[DFT (PBEsol)] A1 (fcc) Cu as an ideal crystal, pulled normal to (553) at 0 K with the lateral lattice held and no shear, in its smallest cell, which allows no slip, tension positive: normal stress at 18% strain = 23.9 GPa, normal stress at 21% strain = 24.6 GPa, normal stress at 24% strain = 24.8 GPa, normal stress at 24.75% strain = 24.8 GPa, normal stress at 25.5% strain = 24.8 GPa, normal stress at 27% strain = 24.6 GPa